PET-OMAD-S (machine-learned potential) gives the neutral As self-interstitial (As<sub>i</sub>) in As<sub>4</sub>PSe<sub>3</sub>Y<sub>8</sub> [R-3m, rhombohedral] (32-atom cell, from the pure elements) an energy of formation of 3.3 eV.

PET-MAD-S 1.6 (machine-learned potential) predicts that a neutral vacancy on the Se sublattice (V<sub>Se</sub>) (site 4 of 6) in MoPdSe<sub>6</sub>Zr [Cm, monoclinic] (27-atom cell, from the pure elements) (remark: doubtful: it includes the strain energy of another functional's geometry) has an energy of formation of 0.8 eV.

MS0 gives a neutral Li-on-Nb antisite (Li<sub>Nb</sub>) in LiNbTe<sub>2</sub> [P6<sub>3</sub>/mmc, hexagonal] (32-atom cell, from the pure elements) (remark: doubtful: it includes the strain energy of another functional's geometry) an energy of formation of 1.4 eV.

optB88-vdW gives a neutral vacancy on the O sublattice (V<sub>O</sub>) (site 7 of 8) in Cd<sub>4</sub>GeO<sub>16</sub>Sn<sub>5</sub> [P-1, triclinic] (26-atom cell, from the pure elements) (remark: doubtful: it includes the strain energy of another functional's geometry) an energy of formation of 4.3 eV.

r2SCAN+D3(BJ)-ATM gives a neutral Nb vacancy in Ta2Nb2VN5 [P-6m2] (40-atom cell, from the pure elements) an energy of formation of 4.1 eV.

r2SCAN gives a neutral Ti-on-W antisite (Ti<sub>W</sub>) in C<sub>4</sub>Hf<sub>2</sub>TiW [R3m, rhombohedral] (32-atom cell, from the pure elements) an energy of formation of -2.4 eV.

r2SCAN predicts that a neutral Pt vacancy in Pt3In [P63/mmc] (24-atom cell, In-rich) has an energy of formation of 0.3 eV.

PBEsol gives a neutral vacancy on the Pd sublattice (V<sub>Pd</sub>) (site 2 of 4) in Hf<sub>2</sub>MgPd<sub>9</sub> [P4/mmm, tetragonal] (24-atom cell, from the pure elements) an energy of formation of 2.2 eV.

r2SCAN predicts that a neutral vacancy on the Se sublattice (V<sub>Se</sub>) (site 1 of 2) in Cu<sub>2</sub>O<sub>2</sub>ScSe<sub>2</sub>Y [P4mm, tetragonal] (32-atom cell, from the pure elements) has an energy of formation of 2.3 eV.

HSE06 gives a neutral La-on-Ca antisite in Ca2LaTaO6 [R-3] (30-atom cell, from the pure elements) an energy of formation of 0.5 eV.

PBEsol gives a neutral Y-on-Sc antisite (Y<sub>Sc</sub>) (8-fold site) in Ir<sub>5</sub>Sc<sub>4</sub>Y [P4/mmm, tetragonal] (40-atom cell, from the pure elements) an energy of formation of 0.8 eV.

optPBE-vdW predicts that a neutral Ge vacancy (site 1 of 7) in Ge7C [Imm2] (32-atom cell, Ge-rich) (remark: doubtful: it includes the strain energy of another functional's geometry) has an energy of formation of 1.2 eV.

r2SCAN+D3(BJ) predicts that a neutral interstitial N atom (N<sub>i</sub>) in Cu<sub>2</sub>RhSe<sub>4</sub> [P2/m, monoclinic] (28-atom cell, from the pure elements) (remark: doubtful: it includes the strain energy of another functional's geometry) has an energy of formation of 2.5 eV.

optPBE-vdW gives a neutral Mn vacancy (site 2 of 2) in MnBi2Te4 [P-1] (28-atom cell, from the pure elements) (remark: not the ground state; doubtful: it includes the strain energy of another functional's geometry) an energy of formation of 0.7 eV.

r2SCAN predicts that a neutral Ti-on-Te antisite (Ti<sub>Te</sub>) in SbTeTi [C2/m, monoclinic] (30-atom cell, from the pure elements) has an energy of formation of 2.7 eV.

PBEsol predicts that a neutral Cu-on-In antisite (Cu<sub>In</sub>) in Au<sub>7</sub>CuIn<sub>2</sub>Sb<sub>2</sub> [C2/m, monoclinic] (24-atom cell, from the pure elements) has an energy of formation of 1.5 eV.

LDA gives a neutral Br vacancy in Tl6SBr4 [P4/mnc] (44-atom cell, from the pure elements) (remark: doubtful: it includes the strain energy of another functional's geometry) an energy of formation of 3.4 eV.

SOGGA gives the neutral Zr self-interstitial (Zr<sub>i</sub>) in HfN<sub>2</sub>Zr<sub>3</sub> [P-3m1, trigonal] (36-atom cell, from the pure elements) (remark: doubtful: it includes the strain energy of another functional's geometry) an energy of formation of 5.1 eV.

PET-MAD-S 1.6 (machine-learned potential) gives a neutral Rh vacancy in Sc4RhPdGa2 [R-3m] (32-atom cell, from the pure elements) (remark: doubtful: the cell's symmetry or starting geometry may have kept it from a lower structure) an energy of formation of 2.2 eV.

WC gives a neutral Zn-on-Ti antisite (Zn<sub>Ti</sub>) in HfTi<sub>2</sub>Zn<sub>3</sub> [P4/mmm, tetragonal] (24-atom cell, from the pure elements) (remark: doubtful: it includes the strain energy of another functional's geometry) an energy of formation of 0.5 eV.

BEEF-vdW predicts that a neutral vacancy on the Te sublattice (V<sub>Te</sub>) in Ag<sub>3</sub>Pd<sub>4</sub>Te [I4/mmm, tetragonal] (32-atom cell, from the pure elements) (remark: doubtful: it includes the strain energy of another functional's geometry) has an energy of formation of 1.4 eV.

LDA predicts that a neutral Al-on-In antisite (Al<sub>In</sub>) in Al<sub>3</sub>InN<sub>4</sub> [Amm2, orthorhombic] (32-atom cell, from the pure elements) (remark: doubtful: it includes the strain energy of another functional's geometry) has an energy of formation of -3.4 eV.

PBEsol predicts that a neutral vacancy on the Ga sublattice (V<sub>Ga</sub>) in BaGaZn<sub>3</sub> [I4mm, tetragonal] (25-atom cell, from the pure elements) has an energy of formation of 1.1 eV.

rMS-RPBEl predicts that a neutral interstitial H atom (H<sub>i</sub>) in AlAs<sub>3</sub>In<sub>5</sub>Sb<sub>3</sub> [Pm, monoclinic] (24-atom cell, from the pure elements) (remark: doubtful: it includes the strain energy of another functional's geometry) has an energy of formation of 1.3 eV.

HSE06 predicts that a neutral O interstitial in Zn4HfSnO8 [P2/m] (28-atom cell, from the pure elements) (remark: doubtful: it includes the strain energy of another functional's geometry) has an energy of formation of 1.6 eV.

r2SCAN gives a neutral vacancy on the Sr sublattice (V<sub>Sr</sub>) in BiSbSrZn [C2/m, monoclinic] (32-atom cell, from the pure elements) (remark: doubtful) an energy of formation of 3.1 eV.

PBEsol gives a neutral vacancy on the Cd sublattice (V<sub>Cd</sub>) in Cd<sub>2</sub>Hg<sub>5</sub>Te<sub>7</sub> [I-4m2, tetragonal] (28-atom cell, from the pure elements) an energy of formation of 2.3 eV.

HSE06 gives the neutral Ga self-interstitial (Ga<sub>i</sub>) in Al<sub>2</sub>AsGaP<sub>2</sub> [Cm, monoclinic] (36-atom cell, from the pure elements) (remark: doubtful: it includes the strain energy of another functional's geometry) an energy of formation of 4.0 eV.

HSE06 predicts that a neutral Ru-on-Pt antisite (Ru<sub>Pt</sub>) (site 1 of 5) in PdPt<sub>14</sub>Ru [P4/mmm, tetragonal] (32-atom cell, from the pure elements) (remark: doubtful: it includes the strain energy of another functional's geometry) has an energy of formation of 0.1 eV.

r2SCAN+D3(BJ) gives a neutral Zr-on-Hf antisite (site 1 of 3) in Hf3Zr2SSe9 [P3m1] (45-atom cell, from the pure elements) an energy of formation of -0.1 eV.

LDA predicts that a neutral vacancy on the Te sublattice (V<sub>Te</sub>) in NpSbTe [P4/nmm, tetragonal] (24-atom cell, from the pure elements) (remark: doubtful: it includes the strain energy of another functional's geometry) has an energy of formation of 3.6 eV.

r2SCAN+D3(BJ) gives a neutral Al-on-P antisite in In2Al2PSb3 [Pm] (32-atom cell, from the pure elements) (remark: doubtful) an energy of formation of 2.1 eV.